Simulation summary

compound; space group; functional; unscreened intraband plasma energy [eV]; minimum unscreened ħω_p over polarizations [eV]; lowest plasmon excitation energy [eV]; negative of the ratio of the real to the imaginary part of the permittivity at 633 nm; absorptance averaged over the solar spectrum in the opaque limit [%]; visible transmittance T_vis at a film thickness of 10 nm [%]
TiMo2 intermetallic; Fmmm; r2SCAN; 7.01; 6.26; 10.84; 0.15; 34; 16